DFT results

Formula, Space group, System, Theory, Volume change [%]
hexagonal Sr3Na3AsSb2, P-62m, under 6 GPa pressure, r2SCAN, -12.79
MgZn4SeTe4, R3m, at 2 GPa, r2SCAN, -3.713
HfTiNbN3, I4mm, at 4.5 GPa, r2SCAN, -1.554
hexagonal Ag2Sr2PAs, P-6m2, under 4 GPa pressure, HSE06, -6.427
chalcopyrite-type ZnSiP2, -, under 5 GPa pressure, r2SCAN, -4.690
trigonal Sn2GeSTe2, P3m1, under 2 GPa pressure, r2SCAN, -5.618
rhombohedral Al4TeSeS2, R3m, under 2 GPa pressure, r2SCAN+D3(BJ), -5.545
rhombohedral ordered Ge0.5Si0.5C, R3m, under 5 GPa pressure, r2SCAN, -2.514
AuCuGa2O4, P-6m2, at 8 GPa, HSE06, -4.268
tetragonal B3N2As, I-4m2, under 5 GPa pressure, r2SCAN, -1.860
tetragonal intermetallic MnFe2Al3, P4/mmm, under 8 GPa pressure, PBEsol, -4.079
rhombohedral ordered Cd0.25Hg0.75Te, R3m, under 1.5 GPa pressure, r2SCAN, -3.357
hexagonal intermetallic Hf6PtAl2, P-62m, under 4 GPa pressure, r2SCAN, -2.871
CuAu-ordered GaAlN2, P-4m2, at 6 GPa, r2SCAN, -2.754
rhombohedral Zn3Cd4S5Te2, R3m, under 4.5 GPa pressure, r2SCAN, -6.729
trigonal La2O2Se, P-3m1, under 2 GPa pressure, r2SCAN, -1.935
trigonal Cu2HfP2 (copper hafnium phosphide), P-3m1, under 4 GPa pressure, r2SCAN, -2.649
rhombohedral ordered Sc0.5In0.5N, R-3m, under 8 GPa pressure, PBEsol, -3.681
tetragonal Ba2Cs2AsSb, P4mm, under 2 GPa pressure, r2SCAN, -11.10
trigonal ZrHf2SeTe5, P3m1, under 2 GPa pressure, r2SCAN+D3(BJ), -6.090
tetragonal La2MnO4 (lanthanum manganese oxide), I4/mmm, under 16 GPa pressure, HSE06, -9.071
tetragonal SrRhGe3 (strontium rhodium germanide), I4mm, under 5 GPa pressure, r2SCAN, -4.923
trigonal ordered WS1.25Se0.75, P3m1, under 1.5 GPa pressure, r2SCAN+D3(BJ), -2.868
rhombohedral GeTe, -, under 0.5 GPa pressure, r2SCAN, -1.658